Formula & Symmetry & System & Method & Density of states N(E) averaged over approximately E$_F$ ± 0.4 eV [states/eV per atom] \\
\hline
LuNi4Cd & F-43m & neutral Lu vacancy, 24-atom cell & HSE06 & 0.592 \\